With HSEsol, we obtain for zinc replacing aluminum (site 1 of 3) in trigonal Ag1 Al1 (space group P3m1, no. 156) (8.33% Zn-doped) a density of states within about 0.4 eV of the Fermi energy of 0.261 states/eV per atom.